First-principles data

amorphous InGaZnO4 (a-InGaZnO4), O atom (of a hydroxyl; neighbours In at 2.15 Å (which has 5 O), In at 2.20 Å (6 O); H at 0.983 Å; 0.98 Å from the defect) at an O vacancy holding two H (charge 0; as one H on metal and a hydroxyl; the missing O was bonded to 3 In; nearest metals In at 2.0 Å, In at 2.2 Å, In at 2.3 Å, Zn at 3.0 Å and In at 3.2 Å)
functional: LAK ΔSCF on r2SCAN geometries
remark: a learned potential made the glass; includes a lasting rearrangement of the glass
O 1s BE shift vs. mean O BE of the defect-free film: 1.00 eV

amorphous ternary oxide containing indium and gallium in a mole ratio of 2 to 1, O atom (neighbours In at 2.16 Å (which has 5 O), In at 2.17 Å (5 O), In at 2.21 Å (5 O), In at 2.31 Å (6 O); 2.88 Å from the defect) at an O vacancy holding two H (charge 0; as two H on metals; the missing O was bonded to 4 In; nearest metals In at 2.2 Å, In at 2.2 Å, In at 2.3 Å, In at 2.4 Å and Ga at 3.7 Å)
functional: r2SCAN ΔSCF
remark: not checked against measurements; a learned potential made the glass
O 1s BE shift vs. mean O BE of the defect-free film: 0.40 eV

amorphous Al2O3 on amorphous InGaZn4O7, O atom (bonded to 3 Zn at 1.96 to 2.07 Å and 1 In at 2.15 Å; 2.7 Å from the defect's centre; 2.8 Å into the amorphous InGaZn4O7 from the interface) at an O vacancy (charge 0; 2.2 Å into the amorphous InGaZn4O7 from the interface) in a stack
functional: PBEsol ΔSCF on HSE06 geometries
remark: atoms' shifts narrowly missed their lab check; one small model of the interface
ΔBE (O 1s, same atom, with defect minus without): -0.04 eV
ΔE_B^initial(O 1s) vs. the same atom without the defect: 0.15 eV
final-state component of the O 1s CLS vs. the same atom in the defect-free cell: -0.19 eV

amorphous SiO2 film on amorphous InGaZnO4, O atom (bonded to 1 H at 1.01 Å, 1 Zn at 2.09 Å and 2 In at 2.14 to 2.21 Å; bonded to the added H; 2.3 Å into the amorphous InGaZnO4 from the interface) at a Ga vacancy with added 2 H (charge -1; 2.4 Å into the amorphous InGaZnO4 from the interface) in a stack
functional: PBEsol ΔSCF on HSE06 geometries
remark: atoms' shifts narrowly missed their lab check; one small model of the interface; includes a wider rearrangement of the stack; atoms move off their sites
O 1s BE shift (reference: mean peak position inside the amorphous InGaZnO4, defect absent): 0.85 eV
ΔE_init(O 1s) relative to the mean binding energy inside defect-free a-InGaZnO4: 0.29 eV
core-hole screening part of the oxygen 1s XPS peak shift from the mean position inside the defect-free amorphous InGaZnO4 layer: 0.56 eV

amorphous HfO2 on amorphous InGa3Zn2O8, O atom (bonded to 1 Zn at 2.02 Å, 1 Ga at 2.13 Å and 2 In at 2.14 to 2.25 Å; 5.0 Å from the defect's centre; 2.4 Å into the amorphous InGa3Zn2O8 from the interface) at an O vacancy (charge 0; 2.0 Å into the amorphous HfO2 from the interface) in a stack
functional: HSE06 ΔSCF
remark: atoms' shifts narrowly missed their lab check; one small model of the interface; this charge may be bound only by the small cell
O 1s BE shift (reference: mean peak position inside the amorphous InGa3Zn2O8, defect absent): -0.88 eV

beta-Ga2O3 (C2/m, No. 12), Be–S complex (Be_Ga–S_O), charge +1, on the Ga site with 4 O at 1.84 to 1.87 Å and the O site with 3 Ga at 1.84 to 1.94 Å, atom: O with 1 S at 1.71 Å and 2 Ga at 1.93 to 2.12 Å, 1.7 Å from the defect
functional: PBEsol ΔSCF on r2SCAN geometries
remark: such values missed their lab check
O 1s binding energy shift with respect to the corresponding site in the pristine bulk: 1.88 eV
ΔE_B(O 1s) relative to the perfect-crystal O site average: 1.66 eV

amorphous In-Ga-Zn-O (In:Ga:Zn = 5:1:6), O atom (of a hydroxyl; neighbours In at 2.24 Å (which has 6 O), In at 2.25 Å (5 O), Zn at 2.27 Å (5 O); H at 0.970 Å; 0.97 Å from the defect) at interstitial H (charge +1; as a hydroxyl; nearest metals In at 2.6 Å, In at 2.6 Å, Zn at 2.7 Å, Zn at 2.7 Å and In at 3.0 Å)
functional: HSE06 ΔSCF on r2SCAN geometries
remark: a learned potential made the glass; without the cell's charged background, about 0.2 eV higher per unit of positive charge
O 1s BE shift vs. mean O BE of the defect-free film: 1.32 eV

sapphire (Al2O3), Ga–Ge complex (Ga_Al–Ge_Al), charge +1, atom: O with 2 Al at 1.87 to 1.89 Å, 1 Ge at 1.95 Å and 1 Ga at 2.10 Å, 2.0 Å from the defect
functional: PBEsol ΔSCF on r2SCAN geometries
remark: such values missed their lab check
E_B(O 1s) − E_B(O 1s, perfect crystal): 0.56 eV

monoclinic HfO2, F–La complex (F_O–La_Hf), charge 0, on the O site with 3 Hf at 2.04 to 2.14 Å, atom: O with 2 Hf at 1.98 to 2.09 Å and 1 La at 2.24 Å, 2.2 Å from the defect
functional: PBEsol ΔSCF on r2SCAN geometries
remark: such values missed their lab check
O 1s binding energy shift with respect to the corresponding site in the pristine bulk: -0.37 eV
ΔE_B(O 1s) relative to the perfect-crystal O site average: -0.61 eV

A-type La2O3, Ge–Hf complex (Ge_La–Hf_La), charge +2, atom: O with 1 Ge at 1.81 Å, 1 Hf at 2.17 Å and 2 La at 2.56 to 2.57 Å, 1.8 Å from the defect
functional: r2SCAN ΔSCF
remark: such values missed their lab check
O 1s binding energy shift with respect to the corresponding site in the pristine bulk: 1.53 eV
ΔE_B(O 1s) relative to the perfect-crystal O site average: 1.66 eV
O 1s initial-state CLS vs. the equivalent site in defect-free bulk: 1.12 eV
ΔE_B(O 1s) due to final-state effects (vs. the same site in the pristine host): 0.41 eV

4H-SiC (P63mc), Al on Si's site next to O on C's site, 4H polytype, charge +1, on the Si site with 4 C at 1.88 to 1.89 Å and the C site with 4 Si at 1.88 to 1.90 Å, atom: O with 3 Si at 1.95 to 1.97 Å and 1 Al at 2.07 Å, part of the defect
functional: HSE06 ΔSCF on r2SCAN geometries
remark: such values missed their lab check
O 1s binding energy minus that of oxygen substituting for carbon in charge state +2: -0.39 eV

amorphous ZrO2 film on amorphous Al2O3, O atom (bonded to 4 Zr at 2.19 to 2.36 Å; 4.5 Å from the defect's centre; 5.4 Å into the amorphous ZrO2 from the other interface) at an O vacancy (charge +2; 5.6 Å into the amorphous ZrO2 from the interface) in a stack
functional: HSE06 ΔSCF
remark: atoms' shifts narrowly missed their lab check; one small model of the interface; includes a wider rearrangement of the stack
ΔBE (O 1s, same atom, with defect minus without): 0.32 eV